DFT results

Within r2SCAN on r2SCAN+rVV10 geometries, a P atom (bonded to 3 H, and to Ru of the surface) of intact adsorbed PH3 on O-precovered Ru(0001) (0.25 ML, hcp sites, 2×2) (coverage = 0.99/nm2) (remark: at best metastable, as a reacted form is lower) is found to have a Bader charge of P (ground state) of 1.58 e, a Bader charge of P (with the core hole, counting its charge) of 0.28 e and an adsorbate's gain of Bader electrons with the core hole (which overstates the charge transfer) of 0.73.
Within r2SCAN-D4//ωB97X-D3(BJ), the reactant complex of the gas-phase reaction HfCl4 + cyclo[NHSiH2NHSiH2] → Hf(cyclo[NSiH2NHSiH2])Cl3 + HCl (singlet; second reactant: a molecular model of a silazane ring of two Si; surface modeled: silicon nitride) (remark: not checked against measurements; a structure keeps a stray imaginary mode) is found to have an enthalpy at 298 K relative to the separated reactants of -80.5 kJ/mol.
Pivalic acid adsorbed on amorphous Si3N4 with surface densities of 4.3 NH2 and 4.3 NH per nm² (lateral cell area: 1.16 nm²) was studied in r2SCAN+rVV10 (remark: not checked against measurements; one patch of a glass that a learned potential made; the slab has a lower form), where its molecular adsorption energy (negative if bound) equals -1.08 eV.
The band of the bend of SiH bonded to Ge and two Si (2 modes per cell) at the reacting site after the step Cl* + H* → HCl(g) (with one atom from each of two neighbouring top atoms that aren't dimerised (SiH-Cl and GeH-H); each site atom also has an outer H) on otherwise H-passivated Si(001)-(2×1) surface (lateral cell size 2.4 nm²) was studied in r2SCAN+rVV10 (remark: the product may have lower forms), where its harmonic wavenumber of the band's lowest mode equals 611 cm-1 and its harmonic wavenumber of the band's highest mode equals 625 cm-1.
SnFBr⁻(g) → SnBr(g) + F⁻(g) was studied in ωB97M-V//ωB97X-D3(BJ) (remark: not checked against measurements), where its dissociation energy at 0 K equals 3.12 eV.
An O atom (bonded to 2 Ga and 1 Zn; 2.62 Å from the defect) at interstitial H (charge -1; as a hydroxyl; nearest metals Zn at 2.4 Å, Ga at 2.4 Å, Zn at 2.4 Å, Zn at 2.7 Å and Zn at 2.7 Å) in a-GaZnO (Ga:Zn = 1:2) was studied in LAK on r2SCAN geometries (remark: such values missed their lab check; a learned potential made the glass; metals trap two of the electrons, and in HSE06 such forms are almost never as stable as charge +1), where its quadrupole coupling C_Q of ¹⁷O equals 5.39 MHz.
Mo on the Al site in AlN (aluminium nitride) (charge +3, atom: N with 1 Mo at 1.87 Å and 3 Al at 2.02 Å, 1.9 Å from the defect) was studied in PBEsol ΔSCF on r2SCAN geometries (remark: such values missed their lab check), where its core-level N 1s binding-energy shift (relative to the perfect crystal) equals 2.73 eV.
The reaction OH* + Hacac → acac* + H2O (Hacac = acetylacetone (enol)) on TiN(111) with a full monolayer of O at the next-layer N lattice sites and 1/3 ML H bonded to O (lateral cell area: 0.93 nm²) was studied in r2SCAN+rVV10 (remark: this method missed its lab check on barriers; a higher saddle may lie on the way), where its activation barrier (from the adsorbed state) equals 2.98 eV and its transition-state energy (relative to the separated reactants) equals 1.92 eV.
dissociative electron capture by gaseous MgCl(NH2) to give Mg(NH2) + Cl⁻ was studied in PBE0-D3(BJ)//ωB97X-D3(BJ) (remark: not checked against measurements), where its thermochemical threshold energy at 0 K equals 1.20 eV.
the gas-phase dissociative electron attachment e⁻ + SnH3(SiH3) → SnH2(SiH3) + H⁻ was studied in B2GP-PLYP-D3(BJ)//ωB97X-D3(BJ) (remark: not checked against measurements), where its thermochemical threshold energy at 0 K equals 2.55 eV.
Within DFT-PBEsol, a single W adatom on bare MgO(100) (unreacted with the surface) (remark: the same calculation in r2SCAN+rVV10 missed its lab check) is found to have a binding energy against the free atom (positive if bound) of 1.65 eV.
Within DFT-HSE06, Sb on the Zr site in zircon-type ZrSiO4 (Δμi = 0 for all elements, relative to the elemental phases) (remark: a hybrid suits this metal reservoir poorly; not checked against measurements) is found to have a formation energy with Fermi level in mid gap of 8.74 eV, a most stable charge with Fermi level in mid gap of -1 e, a formation energy with Fermi level at valence band top (charge +1) of 5.83 eV and a formation energy with Fermi level at valence band top (charge -1) of 11.97 eV.
the reaction 2 TaCl5(g) + 13/2 [AlH(CH3)2]2(g) → Ta2Al(s) + 5 Al(CH3)3(g) + 4 Al(CH3)2Cl(g) + 3 Al(CH3)Cl2(g) + 13/2 H2(g) was studied in ωB97M-V with measured sublimation enthalpies and rev-vdW-DF2's formation energy of the solid (remark: this method missed its lab check), where its reaction enthalpy at 298 K equals -2.05 eV.
Within RPBE//r2SCAN+rVV10, the reaction Y(CH3)* + 2 F* → Y vacancy + YF2(CH3)(g) at a top Y atom (originally bonded to 8 F) on YF3(010) (1.66 nm² cell) (remark: not checked against measurements) is found to have a desorption energy of the etch product of 3.20 eV.
Within HISS, an interstitial O2 molecule in amorphous In-Ga-Zn oxide (In:Ga:Zn = 2:1:1) (mean over sites beside voids) (remark: a learned potential made the glass; not checked against measurements, and a related check on crystals missed) is found to have a transition level below conduction band (0/-2) of 0.92 eV, a transition level below conduction band (0/-1) of 1.01 eV and a transition level below conduction band (-1/-2) of 0.83 eV.
Within r2SCAN on HSE06 geometries, Au on the Hf site in monoclinic hafnium(IV) oxide (+2 charge state, S = 1/2, symmetry close to C1) is found to have a net spin on all the Au atoms of 0.00 electrons, a net spin on all the Hf atoms of -0.03 electrons and a net spin on all the O atoms of 1.04 electrons.
the Σ39 (752)[-111] symmetric tilt grain boundary in bcc Ta was studied in DFT-r2SCAN, where its shortest Ta-Ta distance equals 2.62 Å.
The ligand transfer F* + GeCl4 → Cl* + GeFCl3, which hands Cl to a top Si atom (originally bonded to 3 O and 1 F) on SiO2(101) (α-cristobalite) with 4.9 F nm⁻² (lateral cell area of 1.63 nm²) was studied in transition-state theory on rev-vdW-DF2//r2SCAN+rVV10 (remark: r2SCAN+rVV10 missed its lab check on barriers), where its log10 of the rate of crossing the barrier in s⁻¹ (from the gas at 1 Torr, per free site, 150 °C) equals -20.4, its log10 of the rate of crossing the barrier in s⁻¹ (from the gas at 1 Torr, per free site, 250 °C) equals -16.4, its log10 of the rate of crossing the barrier in s⁻¹ (from the gas at 1 Torr, per free site, 350 °C) equals -13.6, its log10 of the rate constant of crossing the barrier in s⁻¹ (from the adsorbed state, 150 °C) equals -12.3, its log10 of the rate constant of crossing the barrier in s⁻¹ (from the adsorbed state, 250 °C) equals -7.7 and its log10 of the rate constant of crossing the barrier in s⁻¹ (from the adsorbed state, 350 °C) equals -4.6.
Within DFT-r2SCAN, substitutional Al on an In site with added H near the amorphous HfO2/amorphous In3GaZn2O8 interface (z = 1.5 Å into amorphous In3GaZn2O8, with z = 0 at interface 1) (remark: one site in one model; shallow levels aren't counted; the passivant doesn't stay bonded at the defect; its depth differs with its charge) is found to have a stable charge across the gap of amorphous In3GaZn2O8 of 1 e.
Within r2SCAN+rVV10//rev-vdW-DF2, the reaction Al(C2H5)Cl2* → AlCl2* + C2H5* on Al-terminated Al3Ti(110) (remark: the same calculation in rev-vdW-DF2 missed its lab check; the top lies below the separated reactants or products) is found to have an activation barrier from the adsorbed reactant of 0.38 eV and an energy of the transition state relative to the gas-phase reactant of -1.55 eV.
A Cl atom (bonded to H, and to W of the surface) of intact adsorbed HCl on clean W(110) surface (coverage = 0.88/nm2) was studied in PBEsol ΔSCF on r2SCAN+rVV10 geometries (remark: its lab check passed, but had no case like this; at best metastable, as a reacted form is lower), where its core-level Cl 2p3/2 binding energy (from the Fermi level, calibrated to one measured line) equals 200.68 eV.
gaseous NbOBr3 (name: tribromooxoniobium) was studied in CCSD(T)//ωB97X-D3(BJ) (remark: not checked against measurements), where its vertical ionization energy equals 10.94 eV, its adiabatic ionization energy equals 10.75 eV, its vertical electron affinity equals 1.81 eV, its adiabatic electron affinity equals 2.37 eV and its anion vertical detachment energy equals 2.67 eV.
An O atom (bonded to 2 In and 1 Zn; 3.11 Å from the defect) at an O vacancy holding one H (charge +1; as H on metal; the missing O was bonded to 2 In and 1 Zn; nearest metals Zn at 1.9 Å, In at 2.1 Å, In at 2.3 Å, Ga at 3.2 Å and Ga at 3.3 Å) in a-InGaZnO4 obtained at a quenching rate of 270 K ps⁻¹ was studied in HSE06 on r2SCAN geometries (remark: such values missed their lab check; a learned potential made the glass), where its quadrupole coupling C_Q of ¹⁷O equals 6.20 MHz.
the gas-phase dissociative ionization e⁻ + RhCp(CO)(CNMe) → RhCp(CO) + CNMe⁺ + 2 e⁻ (CNMe: methyl isocyanide) was studied in r2SCAN-D4//ωB97X-D3(BJ) (remark: not checked against measurements; a ground state's spin is unsure), where its thermochemical threshold energy at 0 K equals 13.66 eV.
Within r2SCAN on r2SCAN+rVV10 geometries, the reaction Si-O + H2O → Si-OH + H-O of one molecule with one Si-O bond in amorphous MgSiO3 (at one 1.62 Å bond picked as typical, with the attacked Si bonded to 4 O, and the leaving O to 1 Si and 2 Mg at angles of 98° and 130° to the bond) (remark: barely checked against measurements; a learned potential made the glass; other bonds change too; probably about 0.2 eV too low, to judge by coupled cluster on molecules; the search is unsure in glasses with a metal; includes the molecule's move from another atom, where it may react more easily; the attacked bond doesn't fully break) is found to have an activation barrier (from the molecule's lowest state beside the bond) of 2.77 eV.
The reaction MoF6 → MoF5* + F* at a full inhibitor layer of ethanol (bound by EtOH + OH* → C2H5O* + H2O; 5.4 per nm²) on amorphous Al2O3 with 7.2 OH per nm² (1.11 nm² cell, gas at 10 Pa) was studied in transition-state theory on HSE06-D3(BJ)//r2SCAN+rVV10 (remark: not checked against measurements; one patch of a glass that a learned potential made; the slab has a lower form; with estimated vibrations), where its log10 of the rate constant of the reaction from the adsorbed state in s⁻¹ (400 °C) equals 3.7.
An O atom (bonded to 2 Ga and 1 Zn; 3.04 Å from the defect) at an O vacancy holding two H (charge 0; as two H on metals; the missing O was bonded to 1 Ga and 3 Zn; nearest metals Ga at 1.9 Å, Zn at 2.0 Å, Zn at 2.0 Å, Zn at 2.3 Å and Ga at 3.4 Å) in amorphous In-Ga-Zn oxide (In:Ga:Zn = 1:3:6) was studied in DFT-r2SCAN (remark: not checked against measurements; a learned potential made the glass; with the core hole its sign may differ), where its initial-state O 1s binding-energy shift (relative to its element's mean in the defect-free film) equals 0.27 eV and its initial-state O 1s binding-energy shift (relative to the same atom without the defect) equals 0.00 eV.
Within scalar-relativistic PBE0, an isolated pair of neutral H and Ti atoms (lowest electronic state found, relative to the separate atoms) (remark: not checked against measurements) is found to have an interaction energy (1.2 Å apart) of 0.385 eV, an interaction energy (1.3 Å apart) of -0.834 eV and an interaction energy (1.4 Å apart) of -1.634 eV.
Within ωB97M-V/SMD//B3LYP-D4, the wet-etch step in which HF(aq) and H3O⁺(aq) together cleave the Si-O bond of Si(OH)3-OB(OH)2 (model cluster for borosilicate glass) (associative mechanism, 3 additional explicit waters, preformed etchant complex at 1 mol/L) (remark: this method missed its lab check) is found to have an electronic energy of the reactant complex relative to the separated reactants of -47.9 kJ/mol, an electronic energy of the first transition state relative to the separated reactants (Si-F forms and 2 H transfers) of -7.1 kJ/mol, an electronic energy of the intermediate relative to the separated reactants (adduct) of -59.1 kJ/mol, an electronic energy of the second transition state relative to the separated reactants (Si-O breaks and 2 H transfers) of -24.2 kJ/mol and an electronic energy of the product complex relative to the separated reactants of -73.7 kJ/mol.
An In atom (bonded to 5 O; 3.66 Å from the defect) at interstitial H (charge +1; as a hydroxyl; nearest metals Ga at 2.3 Å, Zn at 2.4 Å, Zn at 2.5 Å, Zn at 2.6 Å and In at 3.1 Å) in amorphous In-Ga-Zn-O (In:Ga:Zn = 1:1:2) was studied in HSE06 on r2SCAN geometries (remark: such values missed their lab check, which had only other elements; a learned potential made the glass; the sign means little, as η is near 1), where its quadrupole coupling C_Q of ¹¹⁵In equals 89 MHz.
Within r2SCAN+rVV10//rev-vdW-DF2, the reaction MoCl5* → MoCl4* + Cl* on Si-terminated tetragonal MoSi2(112) precovered with 7.3 H per nm² (1.24 nm² cell) (remark: the same calculation in rev-vdW-DF2 missed its lab check on clean surfaces' barriers; the surface itself rearranges; the layer rearranges into a higher form than its reference, and a lower one may exist; it binds differently on the clean surface) is found to have an energy of the transition state less that on the clean surface, both relative to the gas of 1.62 eV.
An O atom (neighbours Ga at 1.83 Å (which has 4 O), Zn at 1.92 Å (4 O), In at 2.28 Å (6 O)) in amorphous In-Ga-Zn-O (In:Ga:Zn = 1:1:4) (defect-free, quenched sample 2, rearranged to a lower-energy structure, broadened by 1 eV, energy axis aligned to the experimental ZnO peak) was studied in r2SCAN with half a core hole (remark: such values missed their lab check; a learned potential made the glass), where its peak energy of the O K-edge absorption (5th of 5 peaks) equals 543.3 eV.